Computed values

HfCo3Al2 (P-3m1); DFT-r2SCAN; average Bader charge of Hf: 1.44 e; average Bader charge of Co: -1.58 e; average Bader charge of Al: 1.66 e